TiSe (titanium monoselenide) (#187), on the lattice of TiS | r²SCAN | density of states within about 0.2 eV of the Fermi level 0.160 states/eV per atom | mean Fermi velocity 2.571 10⁵ m/s
Fr3LaF6 (#87) | r²SCAN+D3(BJ) | mean electron mass 0.42 m_e
FeMn4Ge3 (#123) | GGA-PBEsol | lowest optical phonon at the zone centre (negative if imaginary) 41.31 cm⁻¹
weberite-type La3TaO7, -1% uniaxial strain along [100] | evGW0@r²SCAN | computed band gap 5.73 eV; vs lab value: unstrained La3TaO7 (orthorhombic weberite, Cmcm): band gap = 4.6 eV
InBiTe2 (#160) | PET-OMAD-S (machine-learned potential) | bulk modulus 29 GPa
ordered InP0.75As0.25 (#156), +1.6% uniaxial strain along [0001] | GFN1-xTB (tight binding) | energy relative to the unstrained cell 1.973 meV/atom | uniaxial stress, positive in tension 1.484 GPa
ordered YFe2Si0.5Ge1.5 (#38) | r²SCAN (remark: doubtful: it relaxed to a cell whose proportions differ from the given one's by over 8%) | net moment 1.03 μB/atom
V6Mo3W (Amm2) | r²SCAN | density 9.144 g/cm³ | mean distance to the nearest neighbour 2.625 Å | lattice constant a 4.310 Å | lattice constant b 4.328 Å | lattice constant c 15.13 Å | mean distance from W to its 8 nearest neighbours 2.640 Å
SbInO3 (#161) | GGA-PBEsol | mean electronic relative permittivity 5.013 | long-wavelength refractive index (mean over directions) 2.239 | birefringence (extraordinary less ordinary index) -0.101
MgHf2Sn (#123) | LDA | volume 20.0 Å³/atom
HfZr2Au (#123) | PET-OMat-S (machine-learned potential) | lowest optical phonon at the zone centre (negative if imaginary) 72.14 cm⁻¹
TiWCAs (#187) | GGA-PBEsol | phonon-limited resistivity at 300 K 43.5 μΩ cm